Computed values

compound & case & method & remark & ionisation potential averaged over the two faces [eV] & E_vac − E_CBM averaged over both faces [eV] & calculated bandgap energy (counting any surface states) [eV] \\
\hline
a free-standing (001) film of 4 cation layers cut from antipolar orthorhombic (Pbca) Hf0.5Zr0.5O2 & indexed on a 10.0 × 5.2 × 5.1 Å cell, Hf and Zr in alternate planes, bare & r2SCAN+rVV10 & not checked against measurements; the k-mesh can miss a band edge & 7.08 & 3.07 & 4.01 \\